Simulation summary

With HSE06 hybrid DFT, we obtain for interstitial O at the interface between SiO$_{2}$ and Si$_{0.75}$Ge$_{0.25}$(001) strained to the Si lattice (1.0 Å into the Si0.75Ge0.25 from interface 2, bonded to 2 Si at charge 0) (remark: one site in one model) a total spin moment in charge state 0 of 0.00 Bohr magnetons, a closest-neighbor bond length of the O atom, to Si, charge state 0 of 1.604 angstrom and an IAO charge of the O atom, charge state 0 of -0.92 e.
Calculations on O-vacancy defect near the interface between Al$_{2}$SiO$_{5}$ and GaN(0001) (0.8 Å into the amorphous Al2SiO5 from interface 1, the Ga face, (0001), of GaN against Al2SiO5, at a site bonded to 2 Al + 1 Ga) with HSE06 hybrid DFT (remark: one site in one model) yield a total spin moment in charge state +1 of 1 Bohr magnetons, a shortest distance between neighboring atoms across the vacancy, Ga-Al, charge state +1 of 3.60 angstrom and a largest Hirshfeld-projected spin on any one atom, an Ga atom, charge state +1 of 0.50 Bohr magnetons.
Calculations on a Si dangling bond (backed by three Si, a centre of the Pb family) with added O near the interface of SiO2 on Si(001) (model 3) (0.9 Å into the Si from interface 1) with HSE06 hybrid DFT (remark: one site in one model; the passivant also bonds to other atoms; its rebonding leaves an atom further out short of a bond) yield a total spin moment in charge state -1 of 0.00 Bohr magnetons, a closest-neighbor bond length of the O atom, to Si, charge state -1 of 1.641 angstrom and an IAO charge of the O atom, charge state -1 of -0.89 e.
With HSE06 hybrid DFT, we obtain for an O vacancy plus added NH near the interface between amorphous SiO$_{2}$ and the amorphous InGaZnO$_{4}$ beneath it (0.7 Å into the amorphous InGaZnO4 from interface 2) (remark: one site in one model; the passivant doesn't stay bonded at the defect) a total spin moment in charge state +1 of 1 Bohr magnetons and a largest Hirshfeld-projected spin on any one atom, an N atom, charge state +1 of 0.78 Bohr magnetons.
With HSE06 hybrid DFT, we obtain for a Si dangling bond (backed by three Si) with added SH near the interface of Al2O3 on Si(001) (0.9 Å into the Si from interface 1, the upper (001) face of Si against Al2O3) (remark: one site in one model; the passivant also bonds to other atoms) a total spin moment in charge state 0 of 0.00 Bohr magnetons.
With HSE06 hybrid DFT, we obtain for defect complex of C_O and H near the interface of amorphous HfO$_{2}$ on amorphous InGa$_{3}$Zn$_{2}$O$_{8}$ (0.1 Å into the amorphous HfO2 from interface 1) (remark: one site in one model) a total spin moment in charge state 0 of 1 Bohr magnetons and a largest Hirshfeld-projected spin on any one atom, an C atom, charge state 0 of 0.63 Bohr magnetons.
With HSE06 hybrid DFT, we obtain for an In vacancy near the interface of Al2O3 on cation-terminated In0.5Ga0.5As(001) (9.3 Å into the In0.5Ga0.5As from interface 2, the lower cation-terminated (001) face of In0.5Ga0.5As against Al2O3, at a site bonded to 4 As) (remark: one site in one model) a total spin moment in charge state -3 of 0.00 Bohr magnetons and a R$_{min}$(As-As) across the vacancy (charge -3) of 3.45 angstrom.
With HSE06 hybrid DFT, we obtain for an O vacancy in the interfacial region between HfO$_{2}$ and the Ga-terminated GaAs(001) substrate (3.5 Å into the amorphous HfO2 from interface 2, the lower cation-terminated (001) face of GaAs against HfO2, at a site bonded to 2 Hf) (remark: one site in one model) a total spin moment in charge state 0 of 0.00 Bohr magnetons and a R$_{min}$(Hf-Hf) across the vacancy (charge 0) of 3.34 angstrom.
Calculations on interstitial O near the interface of HfO2/SiO2 on Si(001) (0.1 Å into the amorphous SiO2 from interface 2, the first interface of SiO2 with HfO2, bonded to 1 Hf + 1 O + 1 Si at charge 0, bonded to 1 Hf + 1 Si at charge -2) with HSE06 hybrid DFT (remark: one site in one model; the defect moves or rebonds away from this site; its depth differs with its charge) yield a total spin moment in charge state -2 of 0.00 Bohr magnetons, a closest-neighbor bond length of the O atom, to Si, charge state -2 of 1.594 angstrom and an IAO charge of the O atom, charge state -2 of -0.84 e.
Calculations on oxygen vacancy near the a-La$_{2}$O$_{3}$/a-SiO$_{2}$ interface (4.9 Å into the amorphous La2O3 from interface 1, at a site bonded to 4 La) with HSE06 hybrid DFT (remark: one site in one model) yield a total spin moment in charge state +2 of 0.00 Bohr magnetons and a R$_{min}$(La-La) across the vacancy (charge +2) of 4.70 angstrom.
Calculations on hydrogen interstitial near the heterointerface of an amorphous HfO$_{2}$ film on amorphous In$_{2}$O$_{3}$ (3.2 Å into the amorphous In2O3 from interface 1, bonded to 1 O at charge +1, bonded to 1 In at charge -1) with HSE06 hybrid DFT (remark: one site in one model) yield a total spin moment in charge state +1 of 0.00 Bohr magnetons, a closest-neighbor bond length of the H atom, to O, charge state +1 of 0.973 angstrom and an IAO charge of the H atom, charge state +1 of 0.37 e.
With HSE06 hybrid DFT, we obtain for an interstitial O atom near the interface of Al$_{2}$O$_{3}$ with GaN(0001) (3.8 Å into the amorphous Al2O3 from interface 1, the Ga face, (0001), of GaN against Al2O3, bonded to 2 Al + 1 Ga at charge 0, bonded to 2 Al + 1 Ga at charge -2) (remark: one site in one model; the defect moves or rebonds away from this site) a total spin moment in charge state -2 of 0.00 Bohr magnetons, a closest-neighbor bond length of the O atom, to Al, charge state -2 of 1.862 angstrom and an IAO charge of the O atom, charge state -2 of -0.81 e.
With HSE06 hybrid DFT, we obtain for a complex of one oxygen vacancy and 2 hydrogen atoms near the interface of HfO$_{2}$ on Si(001) (6.5 Å into the amorphous HfO2 from interface 1, the upper (001) face of Si against HfO2) (remark: one site in one model; the passivant doesn't stay bonded at the defect; its depth differs with its charge) a total spin moment in charge state +3 of 1 Bohr magnetons and a largest Hirshfeld-projected spin on any one atom, an Hf atom, charge state +3 of 0.26 Bohr magnetons.
Calculations on an O vacancy with Mg in place of Hf beside it near the interface of amorphous HfO2 on amorphous SiO2 (0.3 Å into the amorphous HfO2 from interface 1) with HSE06 hybrid DFT (remark: one site in one model) yield a total spin moment in charge state 0 of 0.00 Bohr magnetons.
Calculations on one He atom on free-standing graphene with a 16-atom hole (four rings, fused as in pyrene) whose 10 rim atoms each carry one F (in its physisorption well) with rev-vdW-DF2 on r2SCAN+rVV10 geometries (remark: the spin state depends on the k-mesh) yield a net spin moment of 0.00 Bohr magnetons.
Calculations on an N dangling bond (backed by three Ga) with S in place of the N near the interface of SiO2 on the polar faces of GaN (1.1 Å into the GaN from interface 2, the N face, (000-1), of GaN against SiO2) with HSE06 hybrid DFT (remark: one site in one model) yield a total spin moment in charge state 0 of 0.00 Bohr magnetons, a closest-neighbor bond length of the S atom, to Ga, charge state 0 of 2.191 angstrom and an IAO charge of the S atom, charge state 0 of -0.14 e.
With HSE06 hybrid DFT, we obtain for C on S's site beside C on S's site in the same plane in free-standing monolayer 2H-WS2 (remark: such sites, shapes and spins missed their lab check) a total spin magnetization for charge state +1 of 1 Bohr magnetons, a total spin magnetization for charge state 0 of 0.0 Bohr magnetons and a total spin magnetization for charge state -1 of 1 Bohr magnetons.
Calculations on defect complex of C_O and H near the interface of amorphous HfO$_{2}$ on amorphous InGaZnO$_{4}$ (3.1 Å into the amorphous InGaZnO4 from interface 1) with HSE06 hybrid DFT (remark: one site in one model; its depth differs with its charge) yield a total spin moment in charge state +1 of 0.00 Bohr magnetons.
Calculations on an O vacancy in the interfacial region between Al$_{2}$O$_{3}$ and the In-terminated InP(001) substrate (3.5 Å into the amorphous Al2O3 from interface 1, the upper cation-terminated (001) face of InP against Al2O3, at a site bonded to 3 Al) with HSE06 hybrid DFT (remark: one site in one model) yield a total spin moment in charge state 0 of 0.00 Bohr magnetons and a R$_{min}$(Al-Al) across the vacancy (charge 0) of 2.77 angstrom.
Calculations on one Br atom on free-standing graphene with a divacancy whose 4 rim atoms are replaced by N and O in turn (where it lands) with rev-vdW-DF2 on r2SCAN+rVV10 geometries yield a net spin moment of 0.82 Bohr magnetons.
Calculations on N_Si + H near the Si$_{2}$N$_{2}$O/Si(001) interface (3.9 Å into the Si from interface 1) with HSE06 hybrid DFT (remark: one site in one model) yield a total spin moment in charge state +2 of 0.00 Bohr magnetons.
Calculations on an interstitial H atom close to the interface of HfO$_{2}$/SiO$_{2}$ with Si$_{0.75}$Ge$_{0.25}$(001) pseudomorphically strained to Si (3.7 Å into the Si0.75Ge0.25 from interface 1, the upper (001) face of Si0.75Ge0.25 against SiO2, bonded to 2 Si at charge +1, bonded to 1 Si at charge -1) with HSE06 hybrid DFT (remark: one site in one model) yield a total spin moment in charge state 0 of 1 Bohr magnetons, a closest-neighbor bond length of the H atom, to Si, charge state 0 of 1.647 angstrom, an IAO charge of the H atom, charge state 0 of -0.10 e and a largest Hirshfeld-projected spin on any one atom, an Si atom, charge state 0 of 0.25 Bohr magnetons.
Calculations on one Si atom on suspended monolayer hexagonal BN with a single B vacancy, its 3 rim atoms substituted with O (where it lands) with r2SCAN+rVV10 (remark: bonds of the sheet break open) yield a net spin moment of 0.00 Bohr magnetons.
Calculations on Cu on Ga's site near the interface of amorphous Al2O3 on amorphous InGaZnO4 (0.5 Å into the amorphous InGaZnO4 from interface 2, at a site bonded to 5 O) with HSE06 hybrid DFT (remark: one site in one model) yield a total spin moment in charge state 0 of 0.00 Bohr magnetons, a closest-neighbor bond length of the Cu atom, to O, charge state 0 of 1.776 angstrom and an IAO charge of the Cu atom, charge state 0 of 1.42 e.